DFT results

At the r2SCAN level, the asymmetric 35.4° grain boundary (1 -4 1)/(-11 -4 5) (Σ27) in fcc Al shows a V_xs/A of 0.44 angstrom.